compound & space group & case & theory & remark & result \\
\hline
a-HfO$_2$-coated a-InGaZnO$_4$ & - & O atom (bonded to 1 Ga at 1.89 Å, 1 Zn at 1.90 Å and 2 In at 2.24 to 2.38 Å; 6.4 Å into the amorphous InGaZnO4 from the interface) in a stack & PBEsol ΔSCF on HSE06 geometries & atoms' shifts narrowly missed their lab check; one small model of the interface & O 1s BE shift (reference: mean peak position inside the amorphous InGaZnO$_4$ film) 0.46 eV; O 1s binding energy shift without final-state screening, measured from the average line inside the amorphous InGaZnO$_4$ 0.50 eV; final-state term of ΔE$_B$(O 1s) relative to the mean line inside the a-InGaZnO$_4$ -0.04 eV \\
bare Ru(0001) & - & reaction HfCpCl3 → Hf(C5H5)Cl2* + Cl* (HfCpCl3 = trichloro(cyclopentadienyl)hafnium) at a full inhibitor layer of bis(dimethylamino)dimethylsilane (bound by SiMe2(NMe2)2 → SiC6H17N2* + ½ H2; 1.9 per nm²), less one molecule per cell,, 1.57 nm² cell & r2SCAN+rVV10 & not checked against measurements & apparent barrier (transition state vs. separated reactants) -2.27 eV; E$_{TS}$ − E$_{IS}$, with the adsorbed state as initial state (IS) 0.22 eV; ΔE$_{TS}$ = E$_{TS}$(with inhibitor) − E$_{TS}$(without inhibitor), best site on each surface 0.61 eV; ΔE, separated reactants → adsorbed products -2.59 eV \\
InAl7N8 & Cm & Gd on In's site, an ordered alloy, with the pure elements as reservoirs & rev-vdW-DF2 with HSE06 band edges & the guest's 4f shell is frozen; not checked against measurements & defect formation energy E^f for a mid-gap Fermi level -1.52 eV; q minimizing the formation energy E$_f$(q) at E$_F$ = E$_g$/2 above the VBM 0.00 e \\
non-crystalline Si$_3$N$_4$ with 4.3 surface NH$_2$ and 4.3 surface NH per square nanometer & - & MoO2Br2 adsorbed on a full inhibitor layer of acetic acid (bound by AcOH + NH2* → C2H3O2* + NH3; 4.3 per nm²), less one molecule per cell,, 1.16 nm² supercell & transition-state theory on r2SCAN+rVV10 & not checked against measurements; one patch of a glass that a learned potential made; the slab has a lower form; with estimated vibrations & Arrhenius activation energy E$_a$,des for desorption of the intact molecule, T = 400 °C 1.34 eV; log10 A (s⁻¹), molecular desorption, 400 °C 17.9; log10 k$_{des}$ (k$_{des}$ in s⁻¹) for desorption of the intact molecule at 250 °C 4.9; log10 k$_{des}$ (k$_{des}$ in s⁻¹) for desorption of the intact molecule at 400 °C 7.8; log10 k$_{des}$ (k$_{des}$ in s⁻¹) for desorption of the intact molecule at 550 °C 9.6 \\
gaseous Ir(CH3O)F5 & - & - & PBE0-D3(BJ)//ωB97X-D3(BJ) & the doublet is spin-contaminated, so the true gap may be twice this; strong spin-orbit coupling is left out & energy of the doublet relative to the quartet 36.8 kJ/mol \\
amorphous In-Ga-Zn oxide (In:Ga:Zn = 1:2:1) & - & 99 O atoms, defect-free, quenched sample 4 & HSE06 on r2SCAN geometries & such values missed their lab check; a learned potential made the glass & overall mean magnitude of the ¹⁷O NMR quadrupolar coupling C_Q 4.50 MHz; mean absolute ¹⁷O C_Q of the 65 OM3 sites (M = metal) 5.37 MHz; mean absolute ¹⁷O C_Q of the 33 OM4 sites (M = metal) 2.73 MHz \\
OSG network (SiCOH) of composition Si$_{22}$C$_{22}$O$_{33}$H$_{66}$ with as many CH3 groups as silicon atoms & - & reaction Si-CH3 + H2 → Si-H + CH4 of one molecule with one Si-CH3 bond, for one representative 1.84 Å Si–C bond, attacked Si coordinated by 3 O and 1 C, leaving C by 3 H and 1 Si, at 111°, 111° and 111° to the breaking bond & PBE0-D3(BJ) on r2SCAN+rVV10 geometries & barely checked against measurements; the glass is a bond-switching model; other bonds change too; probably about 0.2 eV too low, to judge by coupled cluster on molecules & E$_{TS}$ (vs. free gas + empty glass) 2.99 eV; transition-state energy above the molecule's lowest state beside the bond 3.11 eV \\
cubic C & No. 227 & point defect Fe$_\text{C}$, total magnetization (μB): 0 for q = 0, 1 for q = -1 & DD-r2SCAN & from an extrapolated curve; such barriers missed their lab check, and real ones can be far lower & classical activation energy for electron capture at charge 0, from the CC diagram 1.47 eV \\